Computed values

| crystal | space group | system | theory | remark | result | lab value |
|---|---|---|---|---|---|---|
| As<sub>2</sub>Bi<sub>3</sub>Ga<sub>3</sub>In<sub>2</sub> | Imm2 | +0.75% (001) biaxial strain | SOGGA | - | density of electronic states g(E) within roughly 0.2 eV on either side of the Fermi level 0.114 states/eV per atom | - |
| Ag<sub>10</sub>Au<sub>2</sub>BiIn<sub>3</sub> | Pmmm | - | BEEF-vdW | - | density of electronic states g(E) within roughly 0.4 eV on either side of the Fermi level 0.322 states/eV per atom | - |
| AuInO2 | R-3m | - | SevenNet-l3i5 (machine-learned potential) | - | incompressibility 120 GPa | - |
| PtW<sub>3</sub> | Pm-3n | fixed V<sub>3</sub>Pt cell | DFT (r2SCAN) | doubtful | density of electronic states g(E) within roughly 0.2 eV on either side of the Fermi level 0.747 states/eV per atom | - |
| rock-salt CeN | - | -0.5% (111) biaxial strain | LAK | - | theoretical energy band gap 0.00 eV | unstrained CeN (Fm-3m): band gap 0 eV (a metal, no gap) |
| CeFeO<sub>3</sub> | R-3c | - | DFT (PBEsol) | doubtful | volume 10.9 Å³ per atom | - |
| Np2Te5 | P42/nmc | - | DFT (r2SCAN) | doubtful: it includes the strain energy of another functional's geometry | ΔE<sub>f</sub> -0.93 eV per atom | - |
| C3H5AuClN | P21/m | at 2 GPa | MACE-MPA-0+D3(BJ) (machine-learned potential) | - | volume 11.5 Å³ per atom | - |
| AlIn<sub>2</sub>N<sub>3</sub> | P3m1 | - | DFT (LDA) | - | theoretical direct band gap 0.340 eV | - |
| Al<sub>2</sub>AsCNO | R-3m | - | MACE-MPA-0+D3(BJ) (machine-learned potential) | - | volume 11.4 Å³ per atom | - |
| Hf<sub>3</sub>S<sub>5</sub>Te | P3m1 | +3.6% (0001) biaxial strain | HSEsol | - | theoretical energy band gap 0.30 eV | - |
| C<sub>6</sub>N<sub>4</sub> | P-43m | - | rev-vdW-DF2 | - | energy difference ΔE with respect to the P21/c phase -314.3 meV per atom | - |
| Au<sub>3</sub>NbSeTe<sub>3</sub> | R3m | - | DFT (r2SCAN) | - | hole effective mass m<sub>h</sub>* harmonically averaged over directions 0.307 mₑ; modulus of rigidity (Hill average) 17.61 GPa; VRH Young's modulus 44.58 GPa; elastic stiffness c11 54.10 GPa; elastic stiffness c12 20.65 GPa | - |
| Br<sub>5</sub>IrRb<sub>2</sub> | P4/mmm | - | DFT (r2SCAN) | - | volume 34.9 Å³ per atom | - |
| FeRh<sub>4</sub>Sn<sub>2</sub>Zn | P4/mmm | - | MACE-MPA-0 (machine-learned potential) | not the ground state | volume 15.4 Å³ per atom | - |
| ordered Ba<sub>0.5</sub>Sr<sub>0.5</sub>In<sub>2</sub>O<sub>4</sub> | P1 | - | MACE-MPA-0 (machine-learned potential) | - | incompressibility 76 GPa | - |